Calculated properties

With optB88-vdW//rev-vdW-DF2, we obtain for AlH(CH3)2 adsorbed on Al/Co-terminated CoAl(110) precovered with 3.3 CH2CHCH2 per nm² (0.91 nm² cell) (remark: the same calculation in rev-vdW-DF2 missed its lab check on clean surfaces; an adsorbed state may be short-lived; it may split as it lands) a change in adsorption energy relative to the clean surface (positive = weaker binding) of 0.15 eV.

Calculations on PtCl2(CO)2 adsorbed on Si-terminated PtSi(011) (axes b < a < c) precovered with 3.8 N(CH3)2 per nm² (1.58 nm² cell) with rev-vdW-DF2 (remark: this method missed its lab check on clean surfaces; an adsorbed state may be short-lived; it may split as it lands; a pose with a barely broken bond is lower; it binds differently on the clean surface) yield a change in adsorption energy relative to the clean surface (positive = weaker binding) of 0.89 eV.

Calculations on MoO<sub>2</sub>(acetylacetonate)2 adsorbed on Mo(321) with an O precoverage of 7.8 nm⁻² (1.67 nm² cell, acac: acetylacetonate) with rev-vdW-DF2 (remark: this method missed its lab check on clean surfaces; an adsorbed state may be short-lived; it binds differently on the clean surface) yield a change in adsorption energy relative to the clean surface (positive = weaker binding) of 3.62 eV.

Calculations on AlH(CH<sub>3</sub>)<sub>2</sub> on Al-terminated RuAl(100) with a preadsorbed CO density of 11.2 × 10¹⁴ cm⁻² (1.07 nm² cell) with r2SCAN+rVV10//rev-vdW-DF2 (remark: the same calculation in rev-vdW-DF2 missed its lab check on clean surfaces; an adsorbed state may be short-lived; it binds differently on the clean surface) yield a change in adsorption energy relative to the clean surface (positive = weaker binding) of 1.90 eV.

With optB88-vdW//rev-vdW-DF2, we obtain for BH<sub>3</sub> adsorbed on Ir(211) already carrying 14.6 F adatoms per square nanometre (1.09 nm² cell) (remark: the same calculation in rev-vdW-DF2 missed its lab check on clean surfaces; the layer rearranges into a higher form than its reference, and a lower one may exist; an adsorbed state may be short-lived; the layer has a lower arrangement that the search missed) a change in adsorption energy relative to the clean surface (positive = weaker binding) of 0.77 eV.

Calculations on SiH<sub>2</sub>I<sub>2</sub> adsorbate on RhSi(011) in the MnP structure type (axis setting b < a < c), Si-terminated and precovered with 8.2 I atoms per nm² (1.58 nm² cell) with RPBE//rev-vdW-DF2 (remark: the same calculation in rev-vdW-DF2 missed its lab check on clean surfaces; an adsorbed state may be short-lived; it may split as it lands; it binds differently on the clean surface) yield a change in adsorption energy relative to the clean surface (positive = weaker binding) of -0.03 eV.

Calculations on CH<sub>3</sub>CH<sub>2</sub>OH adsorbed at Ru(0001) with 1.9 nm⁻² of pre-adsorbed chd (1.59 nm² cell, chd: 1,3-cyclohexadiene) with rev-vdW-DF2 (remark: this method missed its lab check on clean surfaces; the clean surface's cell may differ in width) yield a change in adsorption energy relative to the clean surface (positive = weaker binding) of 0.16 eV.

With RPBE//rev-vdW-DF2, we obtain for SiH3N(CH3)2 adsorbed on Si-terminated C54-TiSi2(111) precovered with 8.8 CH3 per nm² (1.36 nm² cell) (remark: the same calculation in rev-vdW-DF2 missed its lab check on clean surfaces; the surface itself rearranges; an adsorbed state may be short-lived; it may split as it lands; may include a further rebuilding of the surface; it binds differently on the clean surface) a change in adsorption energy relative to the clean surface (positive = weaker binding) of 0.24 eV.

With RPBE//rev-vdW-DF2, we obtain for AlCl₃ on I-precovered (6.6 nm⁻²) Al-terminated γ-TiAl(110) (slab cell with a surface area of 1.37 nm²) (remark: the same calculation in rev-vdW-DF2 missed its lab check on clean surfaces; the surface itself rearranges; may include a further rebuilding of the surface; it binds differently on the clean surface) a change in adsorption energy relative to the clean surface (positive = weaker binding) of 1.13 eV.

Calculations on SiH<sub>3</sub>SiH<sub>2</sub> on the Si-terminated IrSi(011) surface (axes b < a < c) with a precoverage of 8.9 Cl per nm² (1.57 nm² cell) with optB88-vdW//rev-vdW-DF2 (remark: the same calculation in rev-vdW-DF2 missed its lab check on clean surfaces; an adsorbate has partly split) yield a change in adsorption energy relative to the clean surface (positive = weaker binding) of 0.83 eV.

With optB88-vdW//rev-vdW-DF2, we obtain for adsorbed Si<sub>3</sub>H<sub>8</sub> on NiSi(111) (mixed Ni/Si termination, Cl precoverage 6.9 nm⁻²) (1.16 nm² cell) (remark: the same calculation in rev-vdW-DF2 missed its lab check on clean surfaces; an adsorbed state may be short-lived; it binds differently on the clean surface) a change in adsorption energy relative to the clean surface (positive = weaker binding) of 0.06 eV.

Calculations on CH<sub>3</sub> on Si-terminated CoSi<sub>2</sub>(111) with 1.3 iPr-amd nm⁻² preadsorbed (1.49 nm² cell, iPr-amd: N,N'-diisopropylacetamidinate) with rev-vdW-DF2 (remark: this method missed its lab check on clean surfaces; the clean surface's cell may differ in width) yield a change in adsorption energy relative to the clean surface (positive = weaker binding) of 0.10 eV.

With rev-vdW-DF2, we obtain for SiH<sub>2</sub>I<sub>2</sub> on Co/Si-terminated CoSi(100) with preadsorbed Cp (1.9 nm⁻²) (1.56 nm² cell) (remark: this method missed its lab check on clean surfaces; it may split as it lands; an adsorbate has partly split; an adsorbed state may be short-lived; the clean surface's cell may differ in width) a change in adsorption energy relative to the clean surface (positive = weaker binding) of 0.01 eV.

Calculations on Si<sub>3</sub>H<sub>8</sub> on the Si-terminated (110) surface of Mo<sub>3</sub>Si precovered with 14.8 F/nm² (1.35 nm² cell) with r2SCAN+rVV10//rev-vdW-DF2 (remark: the same calculation in rev-vdW-DF2 missed its lab check on clean surfaces; the surface itself rearranges; the layer rearranges into a lower form than its reference; it may split as it lands; may include a further rebuilding of the surface; it binds differently on the clean surface) yield a change in adsorption energy relative to the clean surface (positive = weaker binding) of 1.83 eV.

With optB88-vdW//rev-vdW-DF2, we obtain for NbF5 adsorbed on Si-terminated NbSi2(10-12) precovered with 9.8 H per nm² (1.53 nm² cell) (remark: the same calculation in rev-vdW-DF2 missed its lab check on clean surfaces; it may split as it lands; a ligand has nearly left the adsorbed molecule; it binds differently on the clean surface) a change in adsorption energy relative to the clean surface (positive = weaker binding) of 0.12 eV.

With rev-vdW-DF2, we obtain for adsorbed H<sub>2</sub> on Me-amd-precovered (2.5 nm⁻²) Rh(111) (1.57 nm² cell, Me-amd: N,N'-dimethylacetamidinate) (remark: this method missed its lab check on clean surfaces; it may split as it lands; the clean surface's cell may differ in width) a change in adsorption energy relative to the clean surface (positive = weaker binding) of 0.11 eV.